{"formula": "Ti2TaVSi4", "sg": "Pmm2", "case": "neutral antisite silicon on the titanium sublattice (next to 8 Si and 4 V), supercell size: 32 atoms, reference: pure elements", "xc": "r²SCAN", "formation energy [eV]": 2.46}
{"formula": "ZrSiN2F2", "case": "(010) film, approximately 7 Å thick, indexed in the ordered unit cell, with H on the outermost F sites", "xc": "PW91", "electron affinity [eV]": 3.11}
{"formula": "1T-TiSe2", "sg": "P-3m1", "case": "sheet, 1 layer", "xc": "PBE+D3(BJ)", "work function [eV]": 5.28}
{"formula": "MgCdZn2O4", "sg": "P3m1", "xc": "PBE+D3", "computed smallest direct gap [eV]": 0.637}
{"formula": "KAu4SnGe", "sg": "Ima2", "xc": "WC", "remark": "doubtful: it includes the strain energy of another functional's geometry", "energy of mixing from KAu4Sn2 and KAu4Ge2 in the I4/mcm structure [meV/atom]": 3.715}
{"formula": "InGa3N4", "sg": "Cm", "xc": "r²SCAN", "hole mass (harmonic mean over directions) [m_e]": 0.391}
{"formula": "Ga4C3 (11-20) surface", "sg": "R-3m", "case": "5.1 Å slab", "xc": "GGA-PBEsol", "mean distance to the nearest neighbour [Å]": 1.957, "distance between the film's outermost nuclei [Å]": 3.832, "shortest distance between two atoms [Å]": 1.915}
{"formula": "Mg4GeSiO8", "sg": "P3m1", "case": "neutral O vacancy (site 1 of 4), 28-atom cell, from the pure elements", "xc": "r²SCAN", "formation energy [eV]": 4.43}
{"formula": "IrAl3", "sg": "Pm-3m", "xc": "MACE-MPA-0 (machine-learned potential)", "formation energy [eV/atom]": -0.46}
{"formula": "HgZnSe2", "sg": "P63mc", "xc": "Stillinger-Weber (force field)", "shear modulus (Hill average) [GPa]": 22.44, "Young's modulus (Hill average) [GPa]": 59.75, "elastic constant C11 [GPa]": 100.2, "elastic constant C12 [GPa]": 47.42, "elastic constant C13 [GPa]": 38.57, "elastic constant C33 [GPa]": 84.48}
{"formula": "WGeSi", "sg": "Amm2", "xc": "GGA-PBE", "density of states within about 0.4 eV of the Fermi level [states/eV per atom]": 0.196}
{"formula": "MgCdZn8Se10", "sg": "Pm", "xc": "GGA-PBEsol", "mean distance from Cd to its 4 nearest neighbours [Å]": 2.592, "mean distance from Mg to its 4 nearest neighbours [Å]": 2.525}